Simulation summary

formula & space group & theory & result \\
\hline
Cs3Ag2ScF9 & P-3m1 & HSE06 hybrid DFT & sizes of the largest moments within atomic spheres (Ag) 0.33 μB; sizes of the largest moments within atomic spheres (F) 0.20 μB \\
monoclinic Rb3Ce2MgS6 & C2/m & HSE06 hybrid DFT & sizes of the largest moments within atomic spheres (Ce) 0.99 μB \\